{"compound": "ordered Ba₂Sn₀.₅Si₀.₅O₄", "space_group": "Pm", "method": "PBEsol", "remark": "doubtful: the cell and its end members may not have kept one structure", "energy of mixing from Ba2SiO4 and Ba2SnO4 in the P21/m structure [meV/atom]": 24.65}